Al₂ZnY₃ (P4/mmm) | PBEsol | density of states within about 0.4 eV of the Fermi level: 0.590 states/eV per atom
Ir5RhAl6 (Cmmm), neutral Rh-on-Ir antisite (site 2 of 3), 36-atom cell | PBEsol | density of states within about 0.4 eV of the Fermi level: 0.310 states/eV per atom
Ag₂Ni₃Co₅ (P3m1), Rh_Co (site 5 of 5), Rh doping level: 20% | rMS-RPBEl | density of states within about 0.4 eV of the Fermi level: 0.867 states/eV per atom | spin polarisation near the Fermi level: -55.34 % | net spin moment of the cell: 10.02 μB | largest spin moment on one atom: 1.980 μB
Hf₄SiN₂ (Cmcm), In_Si, site fraction 1/4 | LDA | density of states within about 0.4 eV of the Fermi level: 0.391 states/eV per atom
RuLa₂Ca₂ (P2/m), Fe_Ru, site fraction 1/6 | r2SCAN (remark: doubtful: the cells may differ in a second way, such as a distortion that only some of them made, so their differences needn't come from the stated change) | density of states within about 0.4 eV of the Fermi level: 0.929 states/eV per atom
PtLa₂Se (P6₃/mmc) | PBEsol | density of states within about 0.4 eV of the Fermi level: 0.625 states/eV per atom
VMo₃S₃Se₅ (P3m1) | rVV10 | density of states within about 0.4 eV of the Fermi level: 0.246 states/eV per atom | spin polarisation near the Fermi level: -23.49 % | largest spin moment on one atom: 0.741 μB
PdTeSe (P21/m), neutral Se vacancy, 48-atom cell | HSE06 | density of states within about 0.4 eV of the Fermi level: 0.342 states/eV per atom
Ca₄Sr₄Ba₅ (P1̄), neutral V_Ba (site 1 of 3), 26-atom host supercell | r2SCAN+D4 | density of states within about 0.4 eV of the Fermi level: 1.428 states/eV per atom
δ-chromium, Mg_Cr (12-fold site), Mg doping level: 3.12% | PBEsol | density of states within about 0.4 eV of the Fermi level: 0.902 states/eV per atom
Pd9AuSn2 (P4/mmm), neutral Au-on-Sn antisite, 24-atom cell | r2SCAN+D3(BJ)-ATM | density of states within about 0.4 eV of the Fermi level: 0.776 states/eV per atom
TiLa₃Sb₅ (P6₃/mcm), Mg_Ti, site fraction 1/4 | HSE06 | density of states within about 0.4 eV of the Fermi level: 0.283 states/eV per atom